Calculated properties

Formula & Symmetry & Method & Electron mass (in the ab plane) [m_e] & Electron mass (along c) [m_e] \\
\hline
trigonal CsIrZnH$_6$ & P312 & r²SCAN & 1.1 & 1.5 \\